DFT results

## B4FeU (Pbam)
r2SCAN meta-GGA results
energy release (−ΔE) for reaction with water ice: 2.22 eV per molecule

## AsPtU (P6_3/mmc)
r2SCAN meta-GGA results
energy release (−ΔE) for reaction with water ice: 1.81 eV per molecule

## U3TiGe5 (P63/mcm)
r2SCAN meta-GGA results
energy release (−ΔE) for reaction with water ice: 2.67 eV per molecule

## C2MoU (Pnma)
r2SCAN meta-GGA results
energy release (−ΔE) for reaction with water ice: 2.42 eV per molecule